Simulation summary

Task: estimate the LDA result for tetragonal Sr₃PbTe₄ (P4/mmm, tetragonal).
Answer: mean electron mass 0.16 m_e